First-principles data

WMo2Te6 in C2/m (-1.2% biaxial strain in the (001) plane) was studied in r²SCAN+rVV10, where its distance from Mo to its farthest first-shell neighbor equals 3.137 Å and its strain along the (001) plane normal equals 0.679 %.
Nb2MoAl12 in Cm (+0.5% uniaxial strain along [010]) was studied in DFT-r2SCAN, where its distance from Mo to its farthest first-shell neighbor equals 2.837 Å and its strain averaged over the two transverse directions equals -0.112 %.